Simulation summary

Sr2HfSnO6 (I4/m) by PBEsol => heat of formation -2.88 eV atom⁻¹
ordered AlTe0.5S0.5 (Fmmm) by LDA (remark: doubtful: it includes the strain energy of another functional's geometry) => heat of formation -0.39 eV atom⁻¹